1. AgPbSi [P6₃/mmc, no. 194]: r2SCAN enthalpy of formation 0.52 eV per atom
2. LaPd₃Se₄ [Pm3̄n, no. 223]: vdW-DF-cx (remark: doubtful: it includes the strain energy of another functional's geometry) enthalpy of formation -0.82 eV per atom
3. BaNb2V2O11 [R-3m]: PBE enthalpy of formation -2.71 eV per atom
4. CSi [R3m, no. 160]: optB86b-vdW (remark: doubtful: it includes the strain energy of another functional's geometry) enthalpy of formation 0.49 eV per atom; vs lab value: CSi (phase not stated): formation enthalpy -65.3 kJ/mol (298 K, marked uncertain)
5. ZrMoN2 [P-3m1]: SevenNet-l3i5 (machine-learned potential) enthalpy of formation -0.81 eV per atom
6. GaInSe₂ [I222, no. 23]: PBE enthalpy of formation -0.50 eV per atom
7. Cu₇Mo₃Ti₃ [R3m, no. 160]: r2SCAN+rVV10 enthalpy of formation 0.06 eV per atom
8. PdRuZn₂ [Pmm2, no. 25]: PBE (remark: doubtful: it includes the strain energy of another functional's geometry) enthalpy of formation -0.07 eV per atom
9. B2 NiTi [Pm-3m]: PBEsol enthalpy of formation -0.37 eV per atom; vs lab value: formation enthalpy -0.351 eV/atom (B2, 298.15 K, calorimetry)
10. WMo3Te8 [Pmm2]: PBEsol (remark: doubtful: it includes the strain energy of another functional's geometry) enthalpy of formation -0.16 eV per atom
11. Pt₂RbS₃ [R3̄m, no. 166]: r2SCAN enthalpy of formation -0.83 eV per atom
12. chalcopyrite AgGaSe₂ [I4̄2d, no. 122]: PBE enthalpy of formation -0.46 eV per atom; vs lab value: formation enthalpy -239.4 kJ/mol (298 K, EMF)
13. AgNiHfO4 [Imma]: PBE+U enthalpy of formation -2.05 eV per atom
14. CoHf₆Ni₃Si₆ [Cm, no. 8]: PET-OMat-S (machine-learned potential) enthalpy of formation -0.86 eV per atom
15. zinc-blende AlP [F-43m]: PET-OMat-S (machine-learned potential) enthalpy of formation -0.63 eV per atom; vs lab value: formation enthalpy -160 kJ/mol
16. BeIn2P2S [P-6m2]: rSCAN (remark: doubtful: it includes the strain energy of another functional's geometry) enthalpy of formation -0.17 eV per atom